fluorinated β-Ga2O3(010), with 11.6 F per nm², reaction Ga* + F* + CF3COOH(g) → Ga(CF3COO)* + HF(g) at a top Ga atom (originally bonded to 3 F and 2 O), 1.37 nm² cell by ωB97M-V//r2SCAN+rVV10 (remark: not checked against measurements; the surface is metastable, as it has a lower form) → reaction energy of the ligand uptake step -1.01 eV
m-HfO₂, oxygen–hafnium divacancy (VO–VHf), 3-coordinate O site, mean O–Hf bond length 2.08 Å, spin-only moments 2 μB (charge +2) and 1 μB (charge +1) by HISS → mass-weighted atomic displacement between the relaxed +2 and +1 charge states 3.21 amu^½ Å, maximum atomic displacement between charge states +2 and +1 0.21 Å
amorphous Ga-Zn oxide (Ga:Zn = 2:1), O atom (bonded to 2 Ga and 1 Zn; 3.71 Å from the defect) at interstitial H (charge +1; as a hydroxyl; nearest metals Ga at 2.4 Å, Zn at 2.5 Å, Zn at 2.6 Å, Ga at 2.8 Å and Ga at 3.1 Å) by DFT-r2SCAN (remark: not checked against measurements; a learned potential made the glass; without the cell's charged background, about 0.2 eV higher per unit of positive charge; with the core hole its sign may differ) → O 1s binding energy shift in the initial-state approximation, relative to the O mean in the pristine film 0.25 eV, initial-state oxygen 1s core-electron binding energy minus that of the same atom without the defect 0.39 eV
reaction Al(C₂H₅)(CH₃O)* → Al(CH₃O)* + C₂H₅* on Al-terminated D0₂₃-ZrAl₃(110) by rev-vdW-DF2 → Al–C distance in the transition state, breaking bond 2.52 Å, imaginary frequency of the transition state (magnitude, rigid slab) 67 cm^-1, total net Bader charge of the adsorbed species in the TS geometry -1.12 e, ZPE(TS) − ZPE(reactant state) -0.04 eV